Formula  Space group  Case  Method  Remark  Result
Mo4 Ti1  R-3m  at 2 GPa  r²SCAN  -  density of states within about 0.2 eV of the Fermi energy 0.797 states/eV per atom
PbO  -  sheet  RPBE  -  ionization potential 4.31 eV
antifluorite sodium monoxide  -  +3% shear strain between [001] and [110]  GGA-PBEsol  -  strain energy 1.017 meV/atom; shearing stress (τ) 0.774 GPa
InGaS3  C2/m  -  SevenNet-l3i5 (machine-learned potential)  without LO-TO splitting  highest phonon wavenumber at q = 0 (without LO–TO splitting) 351 cm⁻¹
La1 Ru6 Sn4 Y1  P6/mmm  -  vdW-DF2  -  mean atomic volume 22.1 Å^3/atom
Hg1 Mg2 S1 Te2  P3m1  -  GGA-PBE  -  heat of formation -0.74 eV atom⁻¹
Ta2NbVO10  Pm  -  r²SCAN  -  heat of formation -2.89 eV atom⁻¹
Fe5 Ni1 Te6  P-3m1  -  r²SCAN  -  density of states within about 0.4 eV of the Fermi energy 0.904 states/eV per atom; spin polarization around the Fermi energy -45.50 %; maximum local spin moment 2.800 μB